At the LDA on r2SCAN+rVV10 geometries level, an m-ZrO<sub>2</sub> (111) slab in vacuum (P21/c, 5 cation layers) (6 H<sub>2</sub>O(ads) per side per cell, cell area 49 Å²) (remark: not checked against measurements) shows a relative energy (references: bulk monoclinic P21/c and free H<sub>2</sub>O, 0 K) of -385.8 meV per cation.
According to r2SCAN on r2SCAN+rVV10 geometries, a free-standing (111) film of 5 cation layers cut from monoclinic (P21/c) HfO2 (with 2 H2O taken up on each face per 49 Å² cell) (remark: not checked against measurements) has a relative energy (references: bulk monoclinic P21/c and free H<sub>2</sub>O, 0 K) of 114.2 meV per cation.